Q: What does DFT (r2SCAN) give for cleavage through a sheet of Ni on Al sites in the (111) plane of Al (space group Fm-3m) (3.63 Ni per nm² or 1 per 4 primitive cells of the plane, neutral cell, cut between atomic planes 2.30 Å apart) (remark: this method missed its lab check)?
A: The E_seg per Ni atom (bulk → relaxed cleavage surface, negative values weaken cohesion) is 0.16 eV and the relative change in relaxed cleavage energy compared with the pristine crystal is 4.9 %.